Computed values

Compound, Symmetry, System, Method, Remark, Result
monoclinic HfO2, P21/c, Al on Hf's site next to S on O's site, hybrid DFT (HSE06), the host may rearrange around Al_Hf–S_O(+5); Al_Hf–S_O(+5) may not be converged; a level of Al_Hf–S_O may be missing, metastable (5+/4+) charge transition level above the VBM 1.57 eV; metastable (5+/4+) charge transition level below the CBM 4.11 eV
NiSnTe, Pmn21, "(001) surface, ending in Te over Sn", DFT (r2SCAN), -, work function 4.66 eV
BaSbF5 (100), "Pbcm, #57", "outermost layer 2 F, subsurface Sb, from the bulk band edges", DFT (r2SCAN), -, IP 7.36 eV
CuInGeSe4, "I-4, #82", "Ge-on-In antisite, growth conditions most conducive to defect formation", r2SCAN+rVV10 with HSE06 band edges, -, formation energy ΔEf with the Fermi level at the center of the bandgap 0.56 eV
intermetallic V5Mo2 (001), "C2/m, #12", "outermost layer half a layer of Mo, subsurface V", DFT (r2SCAN), -, work function 3.66 eV
yttrium silver oxide Y3AgO6, "P-1, #2", "(01-1) face, outermost layer half a layer of AgO2, subsurface Y, from the bulk band edges", DFT (r2SCAN), -, EA 4.61 eV
ordered W0.875Mo0.125Se2, "P-6m2, #187", H interstitial defect, r2SCAN+rVV10 with HSE06 band edges, -, unpaired electron count at charge +1 0.00; unpaired electron count at charge 0 1; unpaired electron count at charge -1 0.00
GaN, -, "Co migration by the interstitial mechanism, wurtzite, charge +1, unpaired electrons: 2", hybrid DFT (HSE06), this method missed its lab check, hopping barrier within the (0 0 1) plane 1.24 eV
scandium niobium iridium antimonide ScNbIr2Sb2, "Pmn21, #31", "(001) face, outermost layer half a layer of Ir, subsurface Ir and NbSb, from the bulk band edges", DFT (r2SCAN), -, EA 3.59 eV
DySI (013), "Pmmn, #59", "outermost layer I, subsurface Dy, I, S, S and Dy", r2SCAN+rVV10, -, surface energy γ 0.29 J m-2
ordered Sr0.5Ca0.5O (001), "I41/amd, #141", "outermost layer O, subsurface SrCa, from the bulk band edges", DFT (r2SCAN), -, IP 4.05 eV
Zn3O(SO4)2, P21/m, "Li on Zn's site, site 2e at 0.37 0.25 0.26", r2SCAN with HSE06 band edges, further charges may be stable, "no-phonon line energy for electron trapping by the defect in charge state 0 4.30 eV; relaxation energy E_rel (electron capture, initial charge 0) 1.40 eV; mean phonon energy ħω for electron capture at q = 0 56 meV; lower limit on the Huang–Rhys factor for electron capture by a center of charge 0 25.2; classical barrier height Eb for radiationless electron capture at defect charge 0 1.50 eV; luminescence band maximum for radiative capture of an electron by the defect with charge 0 2.90 eV"
LaPd2SbP (001), "P4/nmm, #129", "outermost layer Sb, subsurface La", DFT (r2SCAN), -, work function 4.94 eV
barium magnesium gallium phosphide Ba2MgGa2P4, "C2/m, #12", "Ga-on-Mg antisite, growth conditions most conducive to defect formation", r2SCAN with HSE06 band edges, -, formation energy ΔEf with the Fermi level at the center of the bandgap 0.64 eV
C20H22CdN8O6, P-1, "(012) surface, ending in H (out of CH) over H (out of CNH), C (out of C2N), H (out of CH), H, N (out of O2NH), H, C (out of CH), C, H (out of CH), H, O2H (out of O2NH), H, C (out of CH), CN (out of C2N), CN (out of CNH), CO, C, NH, C (out of CH) and CdC2H2, from the bulk band edges", hybrid DFT (HSE06), -, EA 2.56 eV
orthorhombic Sb2Se3, Pnma, "P on Sb's site, site 4c at 0.03 0.25 0.17", hybrid DFT (HSE06), further charges may be stable, (2+/0) charge transition level above the VBM 0.30 eV; (2+/0) charge transition level below the CBM 1.14 eV; (0/2−) charge transition level above the VBM 1.41 eV; (0/2−) charge transition level below the CBM 0.04 eV
BaHfSi3O9, "P-6c2, #188", substitutional K on the Ba site, DD-RSH-CAM, further charges may be stable, acceptor ionization energy (0/−) 2.31 eV; (0/−) charge transition level below the CBM 6.53 eV
ordered Zr0.25Ti0.75N, "Pm-3m, #221", Mg at infinite dilution, DFT (r2SCAN), it replaces Zr; with a chemical potential of -2.88 eV for the replaced atom, E_sol relative to the pure solute element -1.87 eV
TiSiO4, "F-43m, #216", substitutional N on the O site, hybrid DFT (HSE06), -, (+/0) charge transition level above the VBM 1.39 eV; donor ionization energy (+/0) 4.47 eV; acceptor ionization energy (0/−) 3.05 eV; (0/−) charge transition level below the CBM 2.81 eV
strontium bismuth oxide Sr4Bi2O9, "P21/c, #14", "O monovacancy, 4e site (0.09, 0.21, 0.55)", hybrid DFT (HSE06), further charges may be stable, (2+/0) charge transition level above the VBM 1.66 eV; (2+/0) charge transition level below the CBM 0.70 eV
yttrium aluminum oxide YAlO3, "Pnma, #62", substitutional Mg on the Al site, r2SCAN with HSE06 band edges, further charges may be stable, acceptor ionization energy (0/−) 0.95 eV; (0/−) charge transition level below the CBM 6.41 eV
zinc blende ZnTe, -, "migration of the Mg(Zn)–V(Zn) pair, charge state -2", DFT (r2SCAN), -, three-dimensional migration energy 1.37 eV; highest transition-state energy among solute hops 0.72 eV
HfSiO4, I41/amd, Ti on Si's site, r2SCAN with HSE06 band edges, further charges may be stable, "spectral width of the emission at T = 300 K (h⁺ capture, initial q = -1) 0.72 eV"
SnGeS3, P21/c, "Sn on Ge's site, in the growth that favours it most", r2SCAN+rVV10 with HSE06 band edges, further charges may be stable, defect formation energy at the valence band maximum (q = +1) 0.36 eV; defect formation energy at the valence band maximum (q = 0) 0.39 eV